Computed values

At the r2SCAN+rVV10 level, the (11-1) surface of Cs4Te3S3 (P1) shows a surface energy of 0.27 J/m². According to DFT (PBEsol), a (112)-oriented TiTaB2 surface (Pmc21) has a surface energy of 3.52 J/m². According to DFT (r2SCAN), a (102)-oriented BeCdSi2P4 surface (I-4) has a surface energy of 0.94 J/m². According to DFT (r2SCAN), the (001) surface of KLi3Lu4Si4O16 (P1) has a surface energy of 0.92 J/m². At the DFT (r2SCAN) level, a (0001)-oriented Ca2Rh3In surface (R-3m) shows a surface energy of 1.21 J/m². According to DFT (r2SCAN), the (010) surface of Gd6Si3B (Amm2) has a surface energy of 1.18 J/m². According to DFT (r2SCAN), a (001)-oriented Cs2WO4 surface (C2/m) has a surface energy of 0.16 J/m². According to r2SCAN+rVV10, a (012)-oriented BaZn2As2 surface (Pnma) has a surface energy of 0.85 J/m². According to r2SCAN+rVV10, a (0001)-oriented Tl2SrSb4Si4O20 surface (P-31m) has a surface energy of 0.10 J/m². According to r2SCAN+rVV10, a (211)-oriented PbSn2Po2Te surface (I4/mmm) has a surface energy of 0.40 J/m². At the DFT (r2SCAN) level, a (111)-oriented GdNbO3 surface (Pca21) (remark: may be polar) shows a surface energy of 1.56 J/m². According to DFT (r2SCAN), a (10-2)-oriented CaAgI3 surface (C2/m) has a surface energy of 0.09 J/m². At the DFT (r2SCAN) level, the (100) surface of Sr3IrO6 (P21/c) (remark: perhaps lowered by a distortion) shows a surface energy of 1.08 J/m². At the DFT (r2SCAN) level, a (301)-oriented RbTaN2 surface (I-42d) (remark: may be polar) shows a surface energy of 1.66 J/m². At the r2SCAN+rVV10 level, a (31-2)-oriented Sc4Se3S2 surface (C2/m) shows a surface energy of 0.66 J/m². At the DFT (r2SCAN) level, a (01-12)-oriented InAlO3 surface (R3c) (remark: may be polar) shows a surface energy of 1.68 J/m². According to r2SCAN+rVV10, a (310)-oriented WOCl4 surface (I4) has a surface energy of 0.14 J/m². According to DFT (r2SCAN), a (001)-oriented GdMnNi2Cu2 surface (Cmmm) has a surface energy of 1.78 J/m². At the DFT (r2SCAN) level, a (210)-oriented LiMg2Ag surface (Fm-3m) shows a surface energy of 0.95 J/m². At the DFT (r2SCAN) level, a (11-29)-oriented DyNi3Al9 surface (R32) (ISPIN = 1) shows a surface energy of 1.82 J/m². At the DFT (r2SCAN) level, a (103)-oriented Pd4ZnAl3 surface (P4/mmm) shows a surface energy of 1.44 J/m². According to DFT (r2SCAN), a (111)-oriented Cs2LiScF6 surface (Fm-3m) (remark: perhaps lowered by a distortion) has a surface energy of 0.53 J/m². According to DFT (r2SCAN), a (13-1)-oriented Ba4Sr3LaPt2 surface (C2) has a surface energy of 0.46 J/m². At the DFT (r2SCAN) level, the (210) surface of LiLaMg2 (P42/mmc) shows a surface energy of 0.88 J/m².